First-principles data

compound, space group, theory, mass density [g/cm³], average nearest-neighbor distance ⟨dNN⟩ [Å], a [Å], unit-cell parameter b [Å], c-axis lattice parameter [Å], angle β between the conventional lattice vectors a and c [degrees]
W2TaGeSi5, Cm, DFT-PBE, 9.805, 2.647, 8.683, 3.263, 9.830, 112.1